Simulation summary

mBEEF run on Pb2Sn2TeSSe2 (Pm) (remark: doubtful: it includes the strain energy of another functional's geometry) finished: formation energy referenced to the P21/m phases of PbSnSSe and PbSnTeSe = 7.142 meV/atom
DFT (PBEsol) run on ScCo₂Ag (P4/mmm) finished: lattice parameter a = 3.871 Å, unit cell dimension c = 3.675 Å, density = 8.165 g/cm^3, nearest-neighbor distance averaged over all atoms = 2.669 Å
PET-MAD-S 1.6+D3(BJ) (machine-learned potential) run on BSi2As (I-42d), +0.75% biaxial strain in the (001) plane finished: lowest zone-center optical phonon frequency (negative if imaginary) = 155.6 cm⁻¹
PET-MAD-S 1.6 (machine-learned potential) run on ordered In₀.₂₅Ga₀.₇₅As₀.₂₅Sb₀.₇₅ (P3m1) finished: volume per atom = 28.9 Å3/atom
r2SCAN meta-GGA run on Mn₂InB₂ (Cmmm) finished: density = 7.938 g/cm^3, nearest-neighbor distance averaged over all atoms = 2.069 Å, lattice parameter a = 2.877 Å, cell parameter along the b axis = 12.49 Å, unit cell dimension c = 2.868 Å, average of the 6 shortest interatomic distances from the Mn site = 2.122 Å
MACE-MPA-0 (machine-learned potential) run on SrLaAsS (R3m) finished: c44 = 40.93 GPa, ν_H = 0.239, polycrystalline longitudinal sound velocity = 4.547 km s⁻¹, transverse sound velocity v_t of the polycrystalline aggregate = 2.664 km s⁻¹, θ_D from elastic constants = 286.2 K
AM05 run on BeZn₂CdTe₄ (P4̄2m) (remark: doubtful: it includes the strain energy of another functional's geometry) finished: formation energy = -0.36 eV per atom
r2SCAN meta-GGA run on Ga₃BNAs₃ (Amm2) finished: lowest zone-center optical phonon frequency (negative if imaginary) = 78.75 cm⁻¹
HSE06 hybrid DFT run on B5PAsSb3 (R3m) finished: volume per atom = 15.7 Å3/atom
MS-PBEl run on LaMn2AlGaB (P4mm) (remark: doubtful) finished: formation energy = -0.37 eV per atom
HSE06 hybrid DFT run on ordered Cd₀.₂₅Zn₀.₇₅O (R3̄m) finished: electron effective mass m* = 0.21 mₑ
GW (G0W0@PBE) run on RbNaS (P4/nmm) finished: calculated E_g^dir = 4.172 eV
r2SCAN meta-GGA run on ScRuNiIn (F4̄3m) finished: room-temperature resistivity = 14.5 uOhm cm
RPA@r²SCAN run on Sc₂NbZn (P4/mmm) finished: formation energy = -0.10 eV per atom
PBE0-1/3 run on Mg₂ZnN₂ (I4/mmm), +2% uniaxial strain along [100] finished: calculated E_g^dir = 2.664 eV
DFT (PBEsol) run on Na₂AuH₅ (I4mm) finished: lowest zone-center optical phonon frequency (negative if imaginary) = 110.1 cm⁻¹, orientationally averaged electronic relative permittivity ε_r,∞ = 4.449, isotropically averaged refractive index n(λ → ∞) = 2.109